P_C–Ti_Si in 4H-SiC (lowest-energy structure taken separately for each charge) was studied in HSE06 (remark: not checked against measurements), where its ε(+1/0) − E_VBM at ΔV/V = -1.5% (hydrostatic) equals 2.408 eV, its ε(+1/0) − E_VBM at ΔV/V = +1.5% (hydrostatic) equals 2.336 eV, its ε(+1/0) − E_VBM at -2% biaxial (001) strain equals 2.325 eV, its ε(+1/0) − E_VBM at +2% biaxial (001) strain equals 2.226 eV, its ε(+1/0) − E_VBM for the lowest-energy orientation under [100] uniaxial stress at -1% strain equals 2.301 eV and its ε(+1/0) − E_VBM for the lowest-energy orientation under [100] uniaxial stress at +1% strain equals 2.315 eV.